First-principles data

Formula	Space group	Case	Theory	Computed band gap [eV]	experiment
tetragonal RuRhPt₂Al₄	P4mm	(110) slab, 4.3 Å thick layer	r2SCAN+SOC	0.00	-
orthorhombic MgGeP₂	Fdd2	-	evGW@r2SCAN	2.16	MgGeP2 (sphalerite, F-43m): band gap 2.0 eV